Simulation summary

Calculations on ZrO<sub>2</sub> (polar orthorhombic Pca2₁) doped with La on 6.25% of the cation sublattice and charge-balanced by vacancies on 1.56% of O sites ((111) film at +2% biaxial strain, one quasi-random Zr30La2O63 cell, single domain, axis 1 the long one and 3 along the polarization as counted from fluorite) with r²SCAN (remark: not checked against measurements) yield a d33,f (clamped film, out-of-plane) of -1.03 pm/V.
Calculations on the etch step (*Ge)2(*SiF)SiF → the surface without it + SiF2(g) (SiF2 leaving, with its neighbour's F; Ge in place of two of the site's Si neighbours) on Si(100)(2×1)-F, one F atop each dimer atom (1.18 nm² cell) with r2SCAN+rVV10 (remark: this method missed its lab check on desorption; for the first to leave a perfect terrace) yield an overall reaction energy to the desorbed products of 4.57 eV.